DFT results

Mg2GeO4 (space group Fddd), (001) surface, 13.5 Å film by HISS -> theoretical smallest direct gap 5.654 eV [measured: Mg2GeO4 (spinel, Fd-3m): optical gap = 5.1 eV (film, spectroscopic ellipsometry)]